Calculated properties

Formula	Symmetry	System	Functional	Remark	Isotropic hyperfine coupling constant of ¹⁷⁷Hf [MHz]	¹⁷⁷Hf anisotropic hyperfine parameter b (A∥ = a + 2b) [MHz]
monoclinic hafnium oxide	P2$_{1}$/c, No. 14	Lu–vacancy complex (Lu$_\text{Hf}$–V$_\text{O}$), charge 0, spin 1/2, on the O site with 3 Hf at a mean 2.08 Å, about C1 symmetry, nucleus: Hf with 6 O at 2.04 to 2.23 Å, 3.44 Å from the atom with the most spin	r2SCAN on HSE06 geometries	hardly checked against measurements for such a metal; the orbital term is left out, and may be large; the isotropic part lacks core polarization	82.1	9.54